Simulation summary

Task: estimate the rSCAN result for HgZn5Se2Te4 (space group P3m1).
Answer: computed smallest direct gap 0.763 eV

Q: What does vdW-DF3-opt2 give for layered perovskite MgRb<sub>2</sub>F<sub>4</sub> (+3% [100] uniaxial strain)?
A: The energy relative to the unstrained cell is 3.030 meV/atom and the uniaxial stress, positive in tension is 1.967 GPa.

Task: estimate the HSE06 result for RbAuSeS (space group Pmc21) (remark: doubtful: it includes the strain energy of another functional's geometry).
Answer: energy of mixing from RbAuS2 and RbAuSe2 in the P4/mbm structure 4.022 meV/atom

Task: estimate the AM05 result for InPdAu (space group #12) (remark: doubtful: it includes the strain energy of another functional's geometry).
Answer: formation energy -0.35 eV/atom

Q: What does LDA give for K2SnTeO6 (space group R3)?
A: The computed smallest direct gap is 2.755 eV.

Task: estimate the PBEsol result for Al<sub>2</sub>InScN<sub>4</sub> (space group #166) (under an applied pressure of 7.5 GPa) (remark: without LO-TO splitting).
Answer: highest zone-center phonon 745 cm-1

Q: What does PBEsol give for GeSi<sub>11</sub>C<sub>2</sub> (space group #160)?
A: The formation energy is 0.26 eV/atom.

Q: What does PBEsol give for Pt<sub>2</sub>WNb (space group #47)?
A: The volume is 15.4 Å³/atom.

Task: estimate the PBEsol result for Zn<sub>2</sub>HgMgSe<sub>4</sub> (space group #115) (biaxial ε<sub>∥</sub> = -4.5%, (001) plane).
Answer: volume 23.9 Å³/atom

Q: What does r2SCAN+D3(BJ) give for HfSnS<sub>4</sub> (space group #160)?
A: The electron effective mass is 1.36 m_e.

Q: What does r²SCAN give for TiVSiC<sub>3</sub> (space group #156) (remark: without LO-TO splitting)?
A: The highest zone-center phonon is 791 cm-1.

Q: What does PBEsol+DMFT give for GaNi<sub>2</sub>Pd (space group #123)?
A: The largest lasting moment of a d shell in the paramagnet is 0.266 μB, the largest instantaneous moment of a d shell is 1.020 μB and the mass enhancement of the quasiparticles is 1.978.